First-principles data

* SbGaO₃ (No. 62): sX-LDA onset of strong absorption (10 per μm) 3.643 eV, reflectance at 589 nm 18.36 %, refractive index at 589 nm 2.500, extinction coefficient at 589 nm 0.000, refractive index at 193 nm 2.827, extinction coefficient at 193 nm 1.503